According to r2SCAN on r2SCAN+rVV10 geometries, a Hf atom (in Cl3Hf; bonded to 3 Cl, and to As of the surface) of the adsorbed product of the step HfCl4 → HfCl3* + Cl* on pristine GaAs(110) (coverage 0.74 per nm²) (remark: the product may have lower forms) has a Q_Bader of Hf (ground state) of 2.16 e.
At the rev-vdW-DF2 level, the band of the rock of CH2 bonded to two C (mixed with the rock of CH3 bonded to C; one mode per cell) at the reacting site after the step O-H* + Ru(EtCp)(dmpd) → O-Ru(EtCp)* + Hdmpd (dmpd = 2,4-dimethylpentadienyl) on Q³ α-cristobalite SiO2(101) surface (4.9 SiOH nm⁻²) (1.6 nm² cell) (remark: not checked against measurements; the product may have lower forms) shows an infrared intensity per cell for polarization perpendicular to the surface of 3.8 km/mol.
At the r2SCAN level, an O atom (bonded to 1 In and 2 Ga; 3.28 Å from the defect) at an O vacancy (charge 0; the missing O was bonded to 2 In and 1 Ga; nearest metals Ga at 1.7 Å, In at 2.0 Å, In at 2.5 Å, Zn at 2.9 Å and In at 3.0 Å) in amorphous InGaZnO4 quenched at 270 K/ps (remark: such values missed their lab check; a learned potential made the glass) shows a ¹⁷O quadrupolar coupling constant C_Q of 4.46 MHz and a quadrupolar asymmetry of 0.44.
According to HSE06, Sn on Cd's site in zinc-blende CdS in F-43m (with the pure elements as reservoirs) (remark: not checked against measurements) has a formation energy for EF in the middle of the band gap of 0.79 eV, an equilibrium charge state for a mid-gap Fermi level of 2 e, a ΔEf(q = +2) with the Fermi energy at the VBM of -1.32 eV, a ΔEf(q = +1) with the Fermi energy at the VBM of 0.15 eV and a ΔEf(q = 0) with the Fermi energy at the VBM of 1.69 eV.
At the harmonic transition-state theory on rev-vdW-DF2 level, Al(N(CH3)2)(C2H5)* decomposition to Al(N(CH3)2)* and C2H5* on aluminum-terminated Al3Ta(110) (remark: this method missed its lab check on barriers; the saddle has no imaginary mode on a rigid slab) shows a log10 of the rate constant of the forward reaction in s⁻¹ at 200 °C of 3.1, a log10 of the rate constant of the forward reaction in s⁻¹ at 300 °C of 5.0, a log10 of the rate constant of the forward reaction in s⁻¹ at 400 °C of 6.3 and a log10(k_rev/s⁻¹) at 300 °C, per site at unit coverages of 11.8.
At the optB88-vdW//rev-vdW-DF2 level, the reaction SiBr2N(CH3)2* → N(CH3)2* + SiBr2* on Si-terminated ZrSi2(021) (axes c < a < b) (remark: the same calculation in rev-vdW-DF2 missed its lab check) shows an activation energy from the adsorbed reactant of 0.54 eV.
According to ωB97X-D3(BJ), gaseous HfI3 (name: hafnium triiodide) has a harmonic vibrational wavenumber (mode 1 of 6, in increasing order) of 33 cm⁻¹, a harmonic vibrational wavenumber (mode 2 of 6, in increasing order) of 40 cm⁻¹, a harmonic vibrational wavenumber (mode 3 of 6, in increasing order) of 42 cm⁻¹, a harmonic vibrational wavenumber (mode 4 of 6, in increasing order) of 172 cm⁻¹, a harmonic vibrational wavenumber (mode 5 of 6, in increasing order) of 236 cm⁻¹ and a harmonic vibrational wavenumber (mode 6 of 6, in increasing order) of 236 cm⁻¹.
At the ωB97X-D3(BJ) level, gaseous Ge(NHMe)(NEtMe) (name: (ethylmethylamido)(methylamido)germanium) shows a zero point energy (ZPE) of 4.515 eV.
According to r2SCAN, an added hydrogen atom in amorphous Ta2N (in one cell, at the most stable site, with nearby atoms Ta 1.96, Ta 1.97, Ta 2.02 Å away) (remark: a learned potential made the glass) has a lowest of the three H vibrational frequencies with host atoms fixed of 898 cm⁻¹, a ν2 of H (fixed host, ν1 ≤ ν2 ≤ ν3) of 1253 cm⁻¹ and a ν_max of the three H modes (host fixed) of 1438 cm⁻¹.
At the one-shot HSE06 on r2SCAN+rVV10 orbitals and geometries level, a free-standing (-201) film of 6 cation layers cut from β (C2/m) Ga2O3 (indexed on a 12.2 × 3.0 × 5.8 Å cell, at -2% biaxial strain, bare) (remark: not checked against measurements) shows a γ_surf (mean of both faces, relative to the equally strained crystal) of 1.1 J/m², an energy relative to the bulk β (C2/m) phase without strain of 271.6 meV per cation and an energy of the equally strained crystal that it was cut from relative to the bulk β (C2/m) phase without strain of 26.0 meV per cation.
According to HSE06-D3(BJ)//r2SCAN+rVV10, the reaction H* + H* → H2(g) (recombinative desorption) at neighbouring atoms of two dimers in one row (Si-H and Si-H) on otherwise uncovered Si(001)-2×1 surface, one Sn atom buried just below the reacting site (2.36 nm² cell) (remark: not checked against measurements) has a reaction energy with products at infinite separation of 1.75 eV, a reaction energy with products still adsorbed of 1.65 eV and an energy needed to release the adsorbed product into the gas phase of 0.11 eV.
According to PW6B95-D3(BJ)//ωB97X-D3(BJ), the gas-phase oxidative addition Ru(chd)(CO)2 + HCl → RuH(chd)Cl(CO)2 (chd: 1,3-cyclohexadiene) (remark: the same calculation in ωB97M-V missed its lab check on activation energies; part of the path wasn't followed, so the barrier may be higher; a lower saddle may exist) has a TS enthalpy at 298 K relative to separated reactants (singlet pathway, step 2 of 2) of -16.6 kJ mol⁻¹.